Computed values

Compound & Symmetry & Case & Functional & Remark & Energy of substitution [eV] \\
\hline
monoclinic AuAgSn4 & C2/m, no. 12 & Sn-site Ge (Ge(Sn)), 1 in every 16 substituted & r2SCAN+rVV10 & - & 0.44 \\
gahnite (ZnAl2O4) & - & Al-site Se (Se(Al)), 1 in every 16 substituted & r2SCAN+rVV10 & - & 10.83 \\
trigonal Ga3Se2S & P3m1, no. 156 & S-site Bi (Bi(S)) (site 2 of 2), 1 in every 6 substituted & SevenNet-0+D3(BJ) (machine-learned potential) & - & 1.78 \\
cubic PtSi2 & Fm-3m, no. 225 & Pt-site Zn (Zn(Pt)), 1 in every 16 substituted & LDA & doubtful: it includes the strain energy of another functional's geometry & 3.42 \\
orthorhombic NbVO5 & Pnma, no. 62 & O-site H (H(O)) (site 3 of 4), 1 in every 20 substituted & mBEEF & doubtful: it includes the strain energy of another functional's geometry & 4.17 \\
HfCrFeAl & F-43m & Ni substituting for Fe, 1 in 8 & r2SCAN & doubtful & -0.30 \\
orthorhombic Y2AgZn4Al3 & C222, no. 21 & Zn-site Mg (Mg(Zn)) (site 2 of 3), 1 in every 12 substituted & r2SCAN+rVV10 & - & 0.68 \\
Zn5STe4 & Cm & Cl substituting for Te (site 2 of 2), 1 in 12 & HSE06 & doubtful & 1.13 \\